{"compound": "clean Ge(001)-(2×1)", "system": "reaction SiH2Cl2(g) → SiHCl2* + H* (dissociative adsorption; SiHCl2 goes to the Ge atom and H to the Ga atom) at the two atoms of one dimer (bare Ge and bare Ga), 2.56 nm² cell", "method": "r2SCAN+rVV10", "zero-point correction to the activation barrier (from the adsorbed state) [eV]": -0.04, "zero-point correction to the transition-state energy (relative to the separated reactants) [eV]": -0.02, "zero-point correction to the adsorption energy before reaction [eV]": 0.01, "zero-point correction to the reaction energy (from the separated reactants to the product) [eV]": -0.02}
{"compound": "amorphous Si3N4 with F and NH surface densities of 4.3 and 4.3 nm⁻², respectively", "system": "etch step (*N)2(*NH)SiF + HF(g) + NH3(g) → (*N)(*NH)SiF2 + *NH + NH3(g) (HF breaking the Si-N back bond (to *N), with NH3 as the proton's relay), at the Si that starts bonded to F at 1.59, N at 1.69, N at 1.80 and N at 1.84 Å, whose 1.84 Å bond breaks, 1.16 nm² cell", "method": "r2SCAN+rVV10", "remark": "one patch of a glass that a learned potential made; one site of one small amorphous model; the surface is metastable, as it has a lower form", "zero-point correction to the activation barrier (from the adsorbed state) [eV]": 0.00, "zero-point correction to the transition-state energy (relative to the separated reactants) [eV]": 0.17, "zero-point correction to the co-adsorption energy of both molecules before reaction [eV]": 0.17}
{"compound": "Si(100)-(2×1), with one NH2 and one H on each dimer, and every NH2 on the same side of the row", "system": "etch step (*Si)2(*SiH)Si(NH2) + HF(g) + H2O(g) → (*Si)2SiF(NH2) + *SiH2 + H2O(g) (HF breaking the Si-Si dimer bond, with H2O as the proton's relay), 1.18 nm² cell", "method": "r2SCAN+rVV10", "zero-point correction to the activation barrier (from the adsorbed state) [eV]": -0.11}
{"compound": "clean Si0.75Ge0.25(001)-(2×1) at the in-plane lattice constant of Si (−1.0% strain)", "system": "reaction Te (adatom) + Si (top layer) → Te (top layer) + Si (adatom) (an adatom's exchange into the top layer), 2.36 nm² cell", "method": "r2SCAN+rVV10", "remark": "a bare dimer is flat rather than buckled in some state; one random arrangement of the alloy", "zero-point correction to the activation barrier (from an intermediate) [eV]": -0.04, "zero-point correction to the reaction energy [eV]": -0.03}